{"formula": "BaAl4", "sg": "I4/mmm", "case": "1 GPa", "xc": "DFT (r2SCAN)", "change in volume [%]": -1.777}
{"formula": "La2FeAlO6", "sg": "P4/mmm", "case": "4 GPa", "xc": "DFT-PBEsol", "change in volume [%]": -1.854}
{"formula": "paraelectric lithium metaniobate", "sg": "R-3c", "case": "5 GPa", "xc": "DFT-PBEsol", "change in volume [%]": -2.983}
{"formula": "ordered WSe0.5Te1.5", "sg": "P-3m1", "case": "4 GPa", "xc": "PBE+D3(BJ)", "change in volume [%]": -6.130}
{"formula": "CrTaS4", "sg": "P-6m2", "case": "1 GPa", "xc": "rev-vdW-DF2", "change in volume [%]": -2.082}
{"formula": "WMoO6", "sg": "P4/mmm", "case": "at 10 GPa", "xc": "DFT (r2SCAN)", "change in volume [%]": -3.723}
{"formula": "In6GeS", "sg": "P-6m2", "case": "0.5 GPa", "xc": "DFT-PBE", "change in volume [%]": -1.821}
{"formula": "ordered Zn0.5Cd0.5O", "sg": "P4/mmm", "case": "6 GPa", "xc": "DFT-PBEsol", "change in volume [%]": -3.373}
{"formula": "ScZnTlC2", "sg": "P-4m2", "case": "15 GPa", "xc": "DFT-PBE", "change in volume [%]": -15.76}
{"formula": "ZnGaAlSe4", "sg": "I-4", "case": "at 0.5 GPa", "xc": "DFT (r2SCAN)", "change in volume [%]": -1.098}
{"formula": "Ni3CuIn2", "sg": "P-6m2", "case": "at 6 GPa", "xc": "DFT-PBEsol", "change in volume [%]": -3.617}
{"formula": "Ba3Ti2SnO9", "sg": "P4/mmm", "case": "4 GPa", "xc": "DFT-PBE", "change in volume [%]": -2.435}